ωB97M-V/C-PCM//B3LYP-D4 predicts that the cleavage of the Si–N bond in the silicon nitride model cluster SiF$_3$-N(SiH$_3$)$_2$ by aqueous OH⁻ in the presence of N(CH$_3$)$_4$⁺ (associative route in 1 M pre-associated etchant with 3 extra explicit solvent waters, an alternative to the lowest-lying route located) (remark: this method missed its lab check; rough, as a constrained structure stands in for a saddle; ωB97M-V's Si-N barriers are far below those from measured etch rates) has a Gibbs energy barrier at 25 °C (largest rise from the reactants or any minimum reached first) of 90.5 kJ/mol.

r2SCAN+rVV10 predicts that wz-AlN with a cation-site In concentration of 8.33% ((0001) film, +2% biaxial strain, Al$_{44}$In$_4$N$_{48}$ SQS cell, homogeneous polarization switching via the h-BN-like structure) has a volume per cation site (at the transition state) of 19.56 Å³, a c/a ratio (at the transition state) of 1.377 and a theoretical band gap (at the transition state) of 3.39 eV.

rev-vdW-DF2 gives the band of the bend of OH bonded to two Hf (the highest in wavenumber of 4 such; one mode per cell) at the reacting site after the step O-H* + SiMe3(NMe2) → O-SiMe3* + HNMe2 on hydroxylated (-111) surface of monoclinic HfO$_2$ with 2.3 terminal OH/nm² and 2.3 bridging OH/nm² (supercell cross-section 1.3 nm²) (remark: not checked against measurements; the product may have lower forms) an infrared intensity (per cell, field normal to the surface) of 1.3 km/mol.

scalar-relativistic r2SCAN gives a neutral P atom interacting with a neutral V atom in vacuum (most stable electronic state found) an energy of the next electron configuration found above the lowest (0.9 Å apart) of 0.25 eV, an energy of the next electron configuration found above the lowest (1 Å apart) of 0.43 eV, an energy of the next electron configuration found above the lowest (1.2 Å apart) of 0.42 eV, an energy of the next electron configuration found above the lowest (1.3 Å apart) of 0.77 eV, an energy of the next electron configuration found above the lowest (1.4 Å apart) of 0.15 eV and an energy of the next electron configuration found above the lowest (1.5 Å apart) of 0.42 eV.

scalar-relativistic CCSD(T) gives a neutral He atom interacting with a neutral Rh atom in vacuum (lowest potential curve found, separated-atom asymptote set to zero) (remark: not checked against measurements; less sure, as one determinant describes the pair poorly) an interaction energy (1.3 Å apart) of 2.969 eV.

PBEsol + Boltzmann transport predicts that hcp Ru(11-20) roughened by a half-monolayer strip of its own atoms between two straight steps (distance between step edges ≈ 14.1 Å, surface repeat unit of 120 Å²) (remark: the same calculation in r2SCAN missed its lab check) has a diffuseness 1 - p of electron scattering (share of drift momentum lost, 0 if specular) of 0.798, an added resistivity times thickness per surface of a thick film (averaged over current directions) of 6.17 μΩ cm nm, an added resistivity times thickness per surface of a thick film (current along [0001], parallel to the steps) of 3.10 μΩ cm nm and an added resistivity times thickness per surface of a thick film (current along [1-100], across the steps) of 9.23 μΩ cm nm.

harmonic transition-state theory on RPBE//rev-vdW-DF2 predicts that the reaction SiN(CH3)2* → N(CH3)2* + Si* on Si-terminated Mo3Si(110) has a log10 of the forward rate constant in s⁻¹ (200 °C) of 12.3, a log10 of the forward rate constant in s⁻¹ (300 °C) of 12.5, a log10 of the forward rate constant in s⁻¹ (400 °C) of 12.7 and a log10 of the backward rate constant in s⁻¹ (300 °C, per site at unit coverages) of 12.1.

r²SCAN predicts that S substituting for Ti at the coincidence interface of C54 TiSi2(001) with Ti-terminated TiN(111) (area per solute 1.38 nm², commensurate at 7:19 surface cells, twist angle of 4.2°, in-plane strains of -3.1% and -3.6% in TiN, lattice axes labelled a < b < c) (remark: this method missed its lab check; an idealized interface, with no sites tried inside the TiN; may not be fully relaxed; the host has moments that may be an artifact; the interface was relaxed in a higher electronic state; the conductor would break within itself first) has a Rice-Wang change in the work of separation per solute atom (negative if embrittling) (solute on the TiSi2 fracture surface) of -2.21 eV and a change in the work of separation per area (solute on the TiSi2 fracture surface) of -0.26 J/m².

rev-vdW-DF2 on r2SCAN+rVV10 geometries predicts that isolated Sc atom on substrate-free 1H-WS$_2$ single layer with a through-thickness S divacancy, one S atom missing from each face at the same lateral site (remark: the same calculation in r2SCAN+rVV10 missed its lab check) has a binding energy (at its deepest site, against the free atom, positive if bound) of 4.28 eV, an energy relative to the free atom (at the transition state for passing through) of 0.82 eV, an energy relative to an adatom on the pristine sheet (at its deepest site) of -2.46 eV and an energy relative to an adatom on the pristine sheet (at the transition state for passing through) of 2.63 eV.

binary-encounter-Bethe (BEB) theory on Hartree-Fock orbitals with an ωB97M-V threshold gives gaseous CoCl2(PH3) (name: dichloro(phosphine)cobalt) (remark: not checked against measurements; Hartree-Fock's electronic state may differ from DFT's) an electron-impact ionization rate coefficient (Maxwellian electrons, kT = 2 eV) of 2.8e-16 m³/s, an electron-impact ionization rate coefficient (Maxwellian electrons, kT = 3 eV) of 2.6e-15 m³/s, an electron-impact ionization rate coefficient (Maxwellian electrons, kT = 5 eV) of 1.8e-14 m³/s and an electron-impact ionization rate coefficient (Maxwellian electrons, kT = 10 eV) of 9.3e-14 m³/s.

PBEsol on HSE06 geometries gives interstitial N in wurtzite AlN (space group P63mc) (charge +1, spin 1, about Cs symmetry) a net spin on all the Al atoms of 0.18 electrons and a net spin on all the N atoms of 1.82 electrons.

DFT-LDA predicts that wz-Al$_{0.75}$Sc$_{0.25}$N with a cation-site Ga concentration of 16.7% ((0001) film, ε$_{xx}$ = ε$_{yy}$ = +3%, single SQS cell (Al$_{28}$Sc$_{12}$Ga$_8$N$_{48}$)) (remark: not checked against measurements) has a static permittivity perpendicular to c (at fixed strain) of 10.24 and a static permittivity along c (at fixed strain) of 15.00.

r2SCAN-D4/SMD//B3LYP-D4 with no outer waters and a literature proton hydration energy gives the aqueous equilibrium [Fe(NH2OH)(H2O)5]³⁺ ⇌ [Fe(NH2O)(H2O)5]²⁺ + H⁺ (ligand, in any protonation state: hydroxylamine) (remark: the same calculation in ωB97M-V/SMD missed its lab check; the method's mean absolute error on like measurements is 4.0 log units; a ligand is largely a radical, so the oxidation state is only formal) a pKa at 25 °C of -2.6.

r²SCAN gives vacancy-mediated migration of Na in titanium trialuminide (TiAl$_3$) (space group I4/mmm) (substitutional on the Al site, paired with V_Al) (remark: not checked against measurements; an upper bound; activation energies built on it missed their lab check) a migration barrier (within the (001) plane) of 1.16 eV, a upper bound on the migration barrier (in all three dimensions) of 1.64 eV and a top of the highest hop in which the guest moves (above the lowest guest-vacancy pair) of 0.18 eV.

GGA-PBEsol predicts that non-polar orthorhombic (Pbcn) Hf0.5Zr0.5O2 with Cd on 3.12% of the cation sites and compensating vacancies on 1.56% of the O sites (stress-free, one quasi-random Zr16Hf15CdO63 cell) (remark: not checked against measurements) has a shortest edge of the pseudocubic cell of 4.964 Å, a middle edge of the pseudocubic cell of 5.201 Å and a longest edge of the pseudocubic cell of 5.686 Å.

r²SCAN gives P-for-Si substitution at the (211) twin boundary in C11b WSi$_2$ (solute replacing Si at 2.5 Å from the GB plane, coverage of 1 atom per 0.85 nm²) (remark: not checked against measurements) a segregation energy from a substitutional site in bulk WSi2 (negative if bound) of -0.19 eV.

r2SCAN on r2SCAN+rVV10 geometries predicts that a Cl atom (in Cl2MoO2; bonded to Mo, and to Ga of the surface) of reacted MoO2Cl2 (split into ClMoO2 (on Ga and N) and Cl (on Ga)) on clean GaN(10-10) (coverage 1.01 × 10¹⁴ cm⁻²) (remark: other products may be lower) has a Bader charge of Cl (ground state) of -0.61 e, a Bader charge of Cl (with the core hole, counting its charge) of 0.07 e and an adsorbate's gain of Bader electrons with the core hole (which overstates the charge transfer) of 0.26.

PBE0-D3(BJ)//ωB97X-D3(BJ) predicts that the gas-phase dissociative ionization e⁻ + AlMe2(NEt2) → AlMe2 + NEt2⁺ (rearranged) + 2 e⁻ (remark: not checked against measurements) has a thermochemical threshold energy at 0 K of 8.97 eV.

r2SCAN-D4//PBE0-D3(BJ) gives the gas-phase reaction InH2(iBu) → InH3 + Me2C=CH2 (remark: not checked against measurements) an activation enthalpy at 298 K (one step) of 107.2 kJ/mol.

PBEsol on r2SCAN geometries gives interstitial Ru diffusion in niobium (Nb) (space group Im-3m) (remark: not checked against measurements) a solution energy at the highest saddle (against bulk Ru) of 2.88 eV.

r²SCAN predicts that a pair of carbon interstitials in rhodium metal (Rh) (space group Fm-3m) (108-atom host supercell) has a C-C distance (in the most stable configuration found) of 4.67 Å.

LAK on r2SCAN geometries predicts that a Zn atom (bonded to 4 O at 1.84 to 2.02 Å) in amorphous In-Ga-Zn oxide (In:Ga:Zn = 1:1:4) (defect-free, quenched sample 3) (remark: such values missed their lab check; a learned potential made the glass) has a quadrupole coupling C_Q of ⁶⁷Zn of 25.8 MHz.

HSE06 on r2SCAN geometries gives a Zn atom (bonded to 4 O; 3.58 Å from the defect) at interstitial H (charge -1; as a hydroxyl; nearest metals Ga at 2.2 Å, Zn at 2.4 Å, Ga at 2.4 Å, In at 2.9 Å and Ga at 3.0 Å) in amorphous InGaZnO4 (remark: such values missed their lab check; a learned potential made the glass; metals trap two of the electrons, and in HSE06 such forms are almost never as stable as charge +1; includes a lasting rearrangement of the glass) a quadrupole coupling C_Q of ⁶⁷Zn of -15.1 MHz.

r2SCAN+rVV10 predicts that NO adsorbate on a distorted, bare cubic TaN(100) slab (molecular adsorption, coverage 0.65 nm⁻²) (remark: the program warned about an electronic state; the thin slab distorts; the surface is metastable, as it has a lower form; a bond of the surface opens) has a shortest bond from adsorbate O to surface Ta of 1.99 Å, a shortest bond from adsorbate N to surface Ta of 1.83 Å and a largest change in N-O bond length on adsorption of 0.217 Å.